[r²SCAN] Ru5Rh (space group Cm), (010) surface, 5.4 Å film: work function φ = 4.5 eV
[optB88-vdW] Nb5Ir4Rh(1 0 1) (space group P4/mmm, no. 123), 11.2 Å film: computed electronic band gap = 0.0 eV